DFT results

formula & space group & case & theory & remark & transition level above the valence band top at a hydrostatic volume change of -1.5% (+2/+1) [eV] & transition level above the valence band top at a hydrostatic volume change of +1.5% (+2/+1) [eV] & transition level above the valence band top at -2% biaxial strain in the (001) plane (+2/+1) [eV] & transition level above the valence band top at -1% strain under uniaxial stress along [100] in the most favourable orientation (+2/+1) [eV] & transition level above the valence band top at +1% strain under uniaxial stress along [100] in the most favourable orientation (+2/+1) [eV] \\
\hline
4H-silicon carbide & P6$_{3}$mc & S$_\text{C}$-V$_\text{C}$ associate, lowest-energy structure taken separately for each charge & HSE & not checked against measurements & 1.579 & 1.595 & 1.439 & 1.490 & 1.501 \\